{"compound": "ordered Mg0.5Hg0.5S0.25Se0.75", "space_group": "P3m1", "method": "r²SCAN", "mean electron mass [electron masses]": 0.09}
{"compound": "Fr2RhF5", "space_group": "P4/mmm", "method": "GGA-PBEsol", "bulk modulus [GPa]": 25}
{"compound": "ordered Cd0.8Mg0.2Se0.2Te0.8", "space_group": "I-4m2", "method": "r²SCAN+rVV10+SOC", "energy of formation [eV per atom]": -0.64}
{"compound": "Sr-Ag-Zn compound SrAg5Zn", "space_group": "I-4m2", "method": "r²SCAN", "density of states within about 0.2 eV of the Fermi level [states/eV per atom]": 0.379}
{"compound": "Sc-Pd-Cd-Zn compound ScPdCdZn", "space_group": "F-43m", "method": "HSE", "elastic constant C44 [GPa]": 41.85, "Poisson's ratio (Hill average)": 0.397}
{"compound": "Nb-Fe-Ru compound Nb9FeRu2", "space_group": "C2/m", "method": "GGA-PBEsol", "density [g/cm³]": 9.413, "mean distance to the nearest neighbour [Å]": 2.738, "lattice constant a [Å]": 9.013, "lattice constant b [Å]": 6.357, "lattice constant c [Å]": 7.103, "β of the conventional cell [°]": 108.5}
{"compound": "Y-Lu-Co compound Y3LuCo4", "space_group": "Cm", "method": "r²SCAN", "density of states within about 0.4 eV of the Fermi level [states/eV per atom]": 1.036, "highest zone-centre vibration of the computed cell [cm⁻¹]": 281.2, "energy of mixing from YCo and LuCo in the Cmcm structure [meV/atom]": 3.013}
{"compound": "W-Mn-Al compound WMnAl", "space_group": "I4mm", "method": "GGA-PBEsol", "elastic Debye temperature [K]": 465.8}